{"formula": "dissociation of adsorbed SiCl2CH2CHCH2 into adsorbed CH2CHCH2 and SiCl2 on Ni/Si-terminated NiSi(010) (lattice parameters b < a < c)", "xc": "r2SCAN+rVV10//rev-vdW-DF2", "remark": "the same calculation in rev-vdW-DF2 missed its lab check; the saddle has no imaginary mode on a rigid slab", "forward barrier Ea,fwd, referenced to the adsorbed reactant [eV]": 1.25}
{"formula": "cleavage of hydrogen from surface-bound CH2OH, with CHOH and H both staying adsorbed, on Ni2Al3(10-11) terminated by aluminum", "xc": "r2SCAN+rVV10//rev-vdW-DF2", "remark": "the same calculation in rev-vdW-DF2 missed its lab check", "forward barrier Ea,fwd, referenced to the adsorbed reactant [eV]": 1.83}
{"formula": "the reaction SiH3Cl* → SiH2Cl* + H* on Si-terminated tetragonal MoSi2(112) precovered with 1.8 C6H6 per nm²", "case": "1.65 nm² cell", "xc": "rev-vdW-DF2", "remark": "this method missed its lab check on clean surfaces' barriers; DFT didn't follow the whole path", "forward barrier Ea,fwd, referenced to the adsorbed reactant [eV]": 0.35, "TS energy vs. gas-phase reactant [eV]": -0.08}
{"formula": "the reaction Ru(Me-amd)2(CO)2* → Ru(CH3NC(CH3)NCH2)(Me-amd)(CO)2* + H* on Ru(0001) precovered with 5.7 NH per nm²", "case": "1.59 nm² cell, Me-amd: N,N'-dimethylacetamidinate", "xc": "rev-vdW-DF2", "remark": "this method missed its lab check on clean surfaces' barriers", "forward barrier Ea,fwd, referenced to the adsorbed reactant [eV]": 0.43, "TS energy vs. gas-phase reactant [eV]": -2.93}
{"formula": "reaction PtO(MeCp)* → Pt(MeCp)* + O* on Pt(111)", "xc": "r2SCAN+rVV10//rev-vdW-DF2", "remark": "the same calculation in rev-vdW-DF2 missed its lab check; an adsorbate's ring lies on the surface, and has nearly left its metal", "forward barrier Ea,fwd, referenced to the adsorbed reactant [eV]": 0.29}
{"formula": "reaction CoCp(CO)2* → Co(cyclo[CCHCHCHCH])(CO)2* + H* on Si-terminated CoSi2(111) precovered with 3.4 (Cp) per nm²", "case": "supercell area of 1.49 nm²", "xc": "rev-vdW-DF2", "remark": "this method missed its lab check on clean surfaces' barriers; the barrier may be far too high, as the path may not begin at the reactant's lowest pose; the surface itself rearranges; the layer rearranges into a higher form than its reference, and a lower one may exist; the search may have missed a lower arrangement of the layer", "forward barrier Ea,fwd, referenced to the adsorbed reactant [eV]": 1.87, "TS energy vs. gas-phase reactant [eV]": 1.23}
{"formula": "the reaction Hf(CH3O)(MeCp)2(NH)* → Hf(CH3OH)(MeCp)2N* on Hf/N-terminated HfN(100)", "xc": "optB88-vdW//rev-vdW-DF2", "remark": "the same calculation in rev-vdW-DF2 missed its lab check", "forward barrier Ea,fwd, referenced to the adsorbed reactant [eV]": 2.60}
{"formula": "CH3CH2I* → CH2CH2I* + H* step on rhodium(111) carrying 2.5 preadsorbed N,N'-dimethylacetamidinate (Me-amd) ligands per nm²", "case": "1.57 nm² cell, Me-amd: N,N'-dimethylacetamidinate", "xc": "r2SCAN+rVV10//rev-vdW-DF2", "remark": "the same calculation in rev-vdW-DF2 missed its lab check on clean surfaces' barriers; the slab's lower magnetic state isn't used; a reactant or product has no intact minimum", "forward barrier Ea,fwd, referenced to the adsorbed reactant [eV]": 1.02, "TS energy vs. gas-phase reactant [eV]": -0.22}
{"formula": "reaction CoCp(CO)2* → Co(cyclo[CCHCHCHCH])(CO)2* + H* on Co/Si-terminated CoSi(100) precovered with 20.5 Co per nm²", "case": "supercell area of 1.56 nm²", "xc": "rev-vdW-DF2", "remark": "this method missed its lab check on clean surfaces' barriers; a pose with a barely broken bond is lower; an adsorbate's ring lies on the surface, and has nearly left its metal; an adsorbed state may be short-lived; it may split as it lands", "forward barrier Ea,fwd, referenced to the adsorbed reactant [eV]": 0.54}
{"formula": "the reaction SiHCl3* → SiHCl2* + Cl* on Si-terminated Mo3Si(110) precovered with 3.0 CO per nm²", "case": "1.35 nm² cell", "xc": "RPBE//rev-vdW-DF2", "remark": "DFT didn't follow the whole path; the reactant is unbound in this method, so this means little", "forward barrier Ea,fwd, referenced to the adsorbed reactant [eV]": 0.26}
{"formula": "NH3* → NH2* + H* on Ir(111) precovered with 7.8 CO/nm²", "case": "supercell area of 1.03 nm²", "xc": "r2SCAN+rVV10//rev-vdW-DF2", "remark": "the same calculation in rev-vdW-DF2 missed its lab check on clean surfaces' barriers; the layer rearranges into a higher form than its reference, and a lower one may exist", "forward barrier Ea,fwd, referenced to the adsorbed reactant [eV]": 1.50, "reverse Ea relative to isolated adsorbed products [eV]": 1.14, "TS energy vs. gas-phase reactant [eV]": 0.37, "difference in gas-referenced transition-state energy between the covered and clean surfaces (covered − clean) [eV]": 0.44}
{"formula": "decomposition of adsorbed HfF4 to adsorbed HfF3 and adsorbed F on silicon-terminated HfSi(210) (indexed with b < c < a)", "xc": "RPBE//rev-vdW-DF2", "forward barrier Ea,fwd, referenced to the adsorbed reactant [eV]": 0.47, "TS energy vs. gas-phase reactant [eV]": -0.59}
{"formula": "*Ni(CH2CHCH2)2 decomposition to *Ni(CH2CHCH2) + *CH2CHCH2 over the Si-terminated (111) facet of NiSi2 already covered by 7.8 Cl adatoms per nm²", "case": "supercell area of 1.15 nm²", "xc": "optB88-vdW//rev-vdW-DF2", "remark": "the same calculation in rev-vdW-DF2 missed its lab check on clean surfaces' barriers; it may split as it lands; the surface itself rearranges; the layer rearranges into a higher form than its reference, and a lower one may exist", "forward barrier Ea,fwd, referenced to the adsorbed reactant [eV]": 1.02}
{"formula": "CH3CNC(CH2)CH2* → CH3CNC(CH)CH2* + H* on Al/Cu-terminated θ-CuAl2(101)", "xc": "rev-vdW-DF2", "remark": "this method missed its lab check; the surface itself rearranges", "forward barrier Ea,fwd, referenced to the adsorbed reactant [eV]": 1.47}
{"formula": "reaction Zr(CH3CH(CH2)CH3)Cp2Cl* → Zr(CH3C(CH2)CH3)Cp2Cl* + H* on Al-terminated D023-ZrAl3(110)", "xc": "rev-vdW-DF2", "remark": "this method missed its lab check", "forward barrier Ea,fwd, referenced to the adsorbed reactant [eV]": 1.12}
{"formula": "the reaction CH3OH* → CH3O* + H* on Al-terminated NiAl(100)", "xc": "RPBE//rev-vdW-DF2", "forward barrier Ea,fwd, referenced to the adsorbed reactant [eV]": 0.31, "TS energy vs. gas-phase reactant [eV]": -0.21}